Calculated properties

crystal  symmetry  system  functional  remark  result
Ni2Nb2Si3Ge  P4mm, #99  -  r2SCAN  -  density of electronic states g(E) within roughly 0.2 eV on either side of the Fermi level 0.527 states/eV per atom
Be-Fe compound Be5Fe  F-43m, #216  uniaxially strained by -1.5% along [001]  TM  -  density of electronic states g(E) within roughly 0.2 eV on either side of the Fermi level 0.500 states/eV per atom; near-EF spin polarization -66.32 %; highest spin magnetic moment among all atomic sites 1.475 Bohr magnetons; strain energy Es 1.395 meV/atom; uniaxial normal stress (compression negative) -3.805 GPa
AlWTiHf2N5  Imm2, #44  uniaxially strained by -1% along [010]  PBEsol  -  density of electronic states g(E) within roughly 0.2 eV on either side of the Fermi level 0.388 states/eV per atom; strain energy Es 1.926 meV/atom; uniaxial normal stress (compression negative) -6.060 GPa
D0a TaNi3  -  -  r2SCAN+rVV10  -  density of electronic states g(E) within roughly 0.2 eV on either side of the Fermi level 0.587 states/eV per atom
Au4Ga3Bi3  P3m1  -0.5% biaxial strain in the (0001) plane  MS-PBEl  -  density of electronic states g(E) within roughly 0.2 eV on either side of the Fermi level 0.408 states/eV per atom
WIrNi4  F-43m  -1.5% biaxial strain in the (001) plane  PBEsol  -  density of electronic states g(E) within roughly 0.2 eV on either side of the Fermi level 1.030 states/eV per atom; strain energy Es 8.860 meV/atom; mean in-plane stress (negative in compression) -8.269 GPa
Pt-Li compound PtLi  Pmmn, #59  -  LDA  -  density of electronic states g(E) within roughly 0.2 eV on either side of the Fermi level 0.552 states/eV per atom; ⟨vF⟩ 4.497 10⁵ m/s
Ca-Au-Pt compound CaAu4Pt2  I4/mmm, #139  -  PBEsol  -  density of electronic states g(E) within roughly 0.2 eV on either side of the Fermi level 0.406 states/eV per atom
Cr-Mn-Al compound Cr2Mn3Al  P4/mmm, #123  +0.75% biaxial strain parallel to (100)  r2SCAN  -  density of electronic states g(E) within roughly 0.2 eV on either side of the Fermi level 0.508 states/eV per atom; strain energy Es 1.956 meV/atom; mean in-plane stress (negative in compression) 3.784 GPa
Sc5Ag4Al  P4/mmm  +1.5% biaxial strain in the (100) plane  LDA  -  density of electronic states g(E) within roughly 0.2 eV on either side of the Fermi level 0.785 states/eV per atom; strain energy Es 1.977 meV/atom; mean in-plane stress (negative in compression) 1.209 GPa
FeAlGe  I4mm  -  HSE06  -  density of electronic states g(E) within roughly 0.2 eV on either side of the Fermi level 0.132 states/eV per atom; near-EF spin polarization 96.86 %; highest spin magnetic moment among all atomic sites 1.542 Bohr magnetons
La5Si4 (lanthanum silicide)  C2/m, #12  -  r2SCAN+SOC  -  density of electronic states g(E) within roughly 0.2 eV on either side of the Fermi level 0.758 states/eV per atom
Mg2In6N (magnesium indium nitride)  Fm-3m, #225  -  WC  doubtful  density of electronic states g(E) within roughly 0.2 eV on either side of the Fermi level 0.328 states/eV per atom
rock-salt tantalum(IV) carbide  Fm-3m, #225  uniaxially strained by +1.6% along [110]  MGGAC  -  density of electronic states g(E) within roughly 0.2 eV on either side of the Fermi level 0.296 states/eV per atom; ⟨vF⟩ 10.11 10⁵ m/s
dicobalt triselenide  P21/m, #11  uniaxial strain ∥ [001]: +1%, transverse dimensions constant  vdW-DF2  -  density of electronic states g(E) within roughly 0.2 eV on either side of the Fermi level 0.526 states/eV per atom
W-Ru compound WRu8  I4/mmm, #139  -  PBEsol+SOC  -  density of electronic states g(E) within roughly 0.2 eV on either side of the Fermi level 1.081 states/eV per atom
Mn4NiC2As  P-6m2  +1.6% biaxial strain in the (11-20) plane  LDA  -  density of electronic states g(E) within roughly 0.2 eV on either side of the Fermi level 0.855 states/eV per atom; near-EF spin polarization -0.15 %; highest spin magnetic moment among all atomic sites 1.893 Bohr magnetons
Ca2Ni6SnC  R-3m  +2.4% biaxial strain in the (0001) plane  PBEsol  doubtful: the average over energy may be far from the value at the Fermi level itself, and can even change the other way  density of electronic states g(E) within roughly 0.2 eV on either side of the Fermi level 0.557 states/eV per atom
NbW2S3Te3  Cm, #8  -1.2% biaxial strain parallel to (100)  optB88-vdW  -  density of electronic states g(E) within roughly 0.2 eV on either side of the Fermi level 0.416 states/eV per atom
BaCaN4 (barium calcium nitride)  C2, #5  -  OFR2  -  density of electronic states g(E) within roughly 0.2 eV on either side of the Fermi level 0.459 states/eV per atom
Fe-Ni compound Fe2Ni7  P-62m, #189  -  optPBE-vdW  -  density of electronic states g(E) within roughly 0.2 eV on either side of the Fermi level 0.926 states/eV per atom; near-EF spin polarization -61.66 %; highest spin magnetic moment among all atomic sites 2.647 Bohr magnetons
Sn3S4Te2  P3m1  -  r2SCAN+D3(BJ)  -  density of electronic states g(E) within roughly 0.2 eV on either side of the Fermi level 0.227 states/eV per atom
Fe-Co compound FeCo7  P4/mmm, #123  -  PBEsol  -  density of electronic states g(E) within roughly 0.2 eV on either side of the Fermi level 1.058 states/eV per atom; near-EF spin polarization -67.49 %; highest spin magnetic moment among all atomic sites 2.497 Bohr magnetons; relative total energy (Fm-3m phase taken as zero) 1.47 meV/atom
Pd6SbTe2  I4mm, #107  -1% biaxial strain parallel to (001)  r2SCAN+rVV10  -  density of electronic states g(E) within roughly 0.2 eV on either side of the Fermi level 0.557 states/eV per atom; strain energy Es 1.788 meV/atom; mean in-plane stress (negative in compression) -1.055 GPa
nickel monosilicide  Pmmn, #59  shear strain of +3.6% between the [100] and [001] directions  LDA  -  density of electronic states g(E) within roughly 0.2 eV on either side of the Fermi level 0.282 states/eV per atom; ⟨vF⟩ 5.879 10⁵ m/s
Co4PdCu  P-6  +1.6% uniaxial strain along [11-20]  PBEsol  -  density of electronic states g(E) within roughly 0.2 eV on either side of the Fermi level 0.923 states/eV per atom; near-EF spin polarization -68.80 %; highest spin magnetic moment among all atomic sites 1.773 Bohr magnetons; strain energy Es 1.949 meV/atom; uniaxial normal stress (compression negative) 3.434 GPa
Mn-Fe-Ga-Sn compound Mn4Fe2GaSn  Pmmm, #47  -  LDA (VWN)  -  density of electronic states g(E) within roughly 0.2 eV on either side of the Fermi level 0.957 states/eV per atom; near-EF spin polarization 23.16 %; highest spin magnetic moment among all atomic sites 2.135 Bohr magnetons
V-Cu-Co compound V6CuCo  Pm-3, #200  -  PBEsol  doubtful: the average over energy may be far from the value at the Fermi level itself, and can even change the other way  density of electronic states g(E) within roughly 0.2 eV on either side of the Fermi level 1.081 states/eV per atom
LaIr2GeSi  I4mm, #107  -  AM05  -  density of electronic states g(E) within roughly 0.2 eV on either side of the Fermi level 0.384 states/eV per atom
Cd3SbBr3  Pm-3m, #221  -  LDA  -  density of electronic states g(E) within roughly 0.2 eV on either side of the Fermi level 0.194 states/eV per atom
Nb-Cr-Mo compound NbCr4Mo5  P4/mmm, #123  -  PBEsol  -  density of electronic states g(E) within roughly 0.2 eV on either side of the Fermi level 0.709 states/eV per atom
Ag-Pd compound Ag3Pd5  Cm, #8  -  PBEsol  -  density of electronic states g(E) within roughly 0.2 eV on either side of the Fermi level 0.936 states/eV per atom; ΔE relative to the Imm2 configuration -5.395 meV/atom